{"compound": "SnGeSb2", "space_group": "R-3m", "method": "r²SCAN+rVV10", "electrons per atom (filled shells, Ge 4p)": 2.5, "band centre from the Fermi level (filled shells, Ge 4p) [eV]": -3.59, "electrons per atom (filled shells, Sb 5s)": 1.7, "band centre from the Fermi level (filled shells, Sb 5s) [eV]": -9.12, "electrons per atom (filled shells, Sb 5p)": 3.2, "band centre from the Fermi level (filled shells, Sb 5p) [eV]": -3.07}
{"compound": "tetragonal Ir₄SiP", "space_group": "P4/mmm, no. 123", "method": "DFT-r2SCAN", "unscreened plasma energy of free electrons [eV]": 8.46, "lowest plasmon [eV]": 22.67, "plasmonic quality −ε1/ε2 at 633 nm": 1.7, "sunlight absorbed by an opaque piece [%]": 27, "daylight through a 10 nm film [%]": 51, "width of hyperbolic range [eV]": 0.00}
{"compound": "Y5Co2In4", "space_group": "Pbam", "method": "DFT-r2SCAN", "magnetic moment [μB/atom]": 0.00}
{"compound": "orthorhombic strontium scandium arsenide Sr₃ScAs₃", "space_group": "Pnma, no. 62", "method": "r²SCAN+rVV10", "elastic constant (C11) [GPa]": 62.9, "elastic constant (C12) [GPa]": 32.6, "elastic constant (C13) [GPa]": 25.7, "elastic constant (C22) [GPa]": 85.1, "elastic constant (C23) [GPa]": 32.1, "elastic constant (C33) [GPa]": 67.7}
{"compound": "rhombohedral copper magnesium cobalt oxide CuMg₂Co₃O₈", "space_group": "R3m, no. 160", "method": "r²SCAN+U", "shear modulus [GPa]": 68.0, "Young's modulus [GPa]": 183, "Poisson ratio": 0.34, "density [g/cm³]": 5.16, "hydrostatic bulk modulus [GPa]": 193, "universal anisotropy index": 1.5}
{"compound": "monoclinic Ca-Ag-Al compound Ca₂Ag₂Al₃", "space_group": "C2/m, no. 12", "method": "DFT-r2SCAN", "unscreened plasma energy of free electrons [eV]": 4.61, "least unscreened plasma energy over polarisations [eV]": 4.36, "lowest plasmon [eV]": 12.18, "plasmonic quality −ε1/ε2 at 633 nm": 0.44, "sunlight absorbed by an opaque piece [%]": 35, "daylight through a 10 nm film [%]": 27}
{"compound": "triclinic KPuGe₂Br₈", "space_group": "P1̄, no. 2", "method": "r²SCAN+rVV10", "formation energy [eV/atom]": -1.21}
{"compound": "trigonal cesium potassium nickel bromide Cs₂KNiBr₆", "space_group": "P3̄m1, no. 164", "method": "r²SCAN+U+rVV10", "field gradient Vzz (Br) [×10²¹ V/m²]": 31.9, "field gradient's asymmetry (Br)": 0.02, "quadrupole coupling size (Br) [MHz]": 238, "highest NQR line (Br) [MHz]": 119}
{"compound": "NiGa2O4", "space_group": "Imma", "method": "r²SCAN+U", "bulk over shear modulus": 2.93, "longitudinal sound speed [km/s]": 6.84, "transverse sound speed [km/s]": 3.31, "mean sound speed [km/s]": 3.72, "Debye temperature [K]": 508, "minimum lattice thermal conductivity [W/(m K)]": 1.6}
{"compound": "CaBiVO5", "space_group": "P-1", "method": "r²SCAN with spin–orbit coupling", "valence spin splitting [meV]": 0.00, "valence spin splitting coefficient α [eV Å]": 0.00, "conduction spin splitting [meV]": 0.00, "conduction spin splitting coefficient α [eV Å]": 0.00}
{"compound": "monoclinic TlScSiS₄", "space_group": "P2₁/m, no. 11", "method": "DFT-HSE06", "computed least direct gap [eV]": 2.97, "computed band gap with spin-orbit coupling [eV]": 2.87, "computed least direct gap with spin-orbit coupling [eV]": 2.89}
{"compound": "Ni7GeSb2P2", "space_group": "I4/mmm", "method": "DFT-r2SCAN", "interband ε2 (0.5 eV)": 61, "interband ε2 (0.75 eV)": 55, "interband ε2 (1 eV)": 40, "interband ε2 (1.25 eV)": 51, "interband ε2 (1.5 eV)": 41, "interband ε2 (2 eV)": 21}
{"compound": "monoclinic Sc-Pd-Al compound Sc₃Pd₂Al₄", "space_group": "C2/m, no. 12", "method": "DFT-r2SCAN", "electrons per atom (filled shells, Sc 3d)": 1.8, "band centre from the Fermi level (filled shells, Sc 3d) [eV]": -1.90, "electrons per atom (filled shells, Pd 4d)": 9.2, "band centre from the Fermi level (filled shells, Pd 4d) [eV]": -3.77, "electrons per atom (filled shells, Al 3p)": 2.4, "band centre from the Fermi level (filled shells, Al 3p) [eV]": -2.68}
{"compound": "tetragonal Mg-Rh-Pd-Zn compound Mg₂RhPd₂Zn₅", "space_group": "P4/mbm, no. 127", "method": "DFT-r2SCAN", "width of hyperbolic range [eV]": 0.00, "mean interband ε2 from 800 to 2500 nm": 27}
{"compound": "orthorhombic Fr₄BrCl₃", "space_group": "Cmmm, no. 65", "method": "r²SCAN+rVV10", "mean Bader basin volume (Fr) [Å³]": 45.4, "mean Bader basin volume (Br) [Å³]": 46.9, "mean Bader basin volume (Cl) [Å³]": 40.1}
{"compound": "tetragonal GdOBr", "space_group": "P4/nmm, no. 129", "method": "r²SCAN+rVV10", "hole mass (in the ab plane) [m_e]": 2.2, "hole mass (along c) [m_e]": 1.4}